Q: What does SevenNet-0 (machine-learned potential) give for BaSrTa₂O₆ (Fm3̄m)?
A: The formation energy is -2.90 eV per atom.